HSE06 hybrid DFT predicts that the lanthanum-magnesium pair (La<sub>Hf</sub>–Mg<sub>Hf</sub>) in ferroelectric orthorhombic HfO<sub>2</sub> has a total magnetic moment in charge state 0 of 1 μB, a total magnetic moment in charge state -1 of 0 μB and a total magnetic moment in charge state -3 of 0 μB. r2SCAN meta-GGA predicts that the (100) surface of Fe3S [I-4] (ending in Fe over S and Fe) has an outward relaxation of surface Fe atoms relative to the slab center of -0.47 angstrom. r2SCAN meta-GGA predicts that the (100) surface of BaMg4Ge3 [P4/mmm] (ending in BaMg2Ge over Mg2Ge2) has a work function Φ of 3.0 eV. HSE06 hybrid DFT gives a (100)-oriented Ca<sub>6</sub>NbO<sub>8</sub> surface [Fm-3m, No. 225] (top layer Ca<sub>2</sub>NbO<sub>4</sub>, then O, from the bulk band edges) an ionization energy of 3.0 eV. r²SCAN with HSE06 band edges predicts that a substitutional nitrogen impurity at the sulfur site (N<sub>S</sub>) in Cu<sub>2</sub>Al<sub>2</sub>Se<sub>3</sub>S [C2, No. 5] (in the growth that favours it most) (remark: further charges may be stable) has a defect formation energy with E<sub>F</sub> halfway between the VBM and CBM of 1.33 eV. r2SCAN meta-GGA predicts that the (001) surface of Zr4AlC2 [Cmcm] (ending in half a plane of ZrAl over Zr) has a surface energy of 1.9 J/m^2. r²SCAN with HSE06 band edges gives a vacancy on the selenium sublattice (V<sub>Se</sub>) in Mg<sub>2</sub>ZnSe<sub>2</sub>S [Cmc2<sub>1</sub>, No. 36] a transition level (0/2+) above E<sub>v</sub> of 1.99 eV, a transition level (0/2+) below E<sub>c</sub> of 1.54 eV, an acceptor level (−/0) above E<sub>v</sub> of 3.46 eV and an acceptor level (−/0) below E<sub>c</sub> of 0.08 eV. r²SCAN with HSE06 band edges predicts that a substitutional fluorine impurity at the oxygen site (F<sub>O</sub>) in coesite (SiO<sub>2</sub>) (site 8f at 0.21 0.46 0.98) has a number of unpaired electrons in the +1 charge state of 0.00, a number of unpaired electrons in the 0 charge state of 1 and a number of unpaired electrons in the -1 charge state of 0.00.